compound; case; method; remark; ⁶⁷Zn quadrupolar coupling constant C_Q [MHz]
low-density amorphous structure of InGaZnO4 at 5.53 grams per cubic centimetre; Zn atom (bonded to 5 O at 1.93 to 2.26 Å), pristine, quenched model 5; r2SCAN with semicore states; "such values missed their lab check; a learned potential made the glass"; 25.3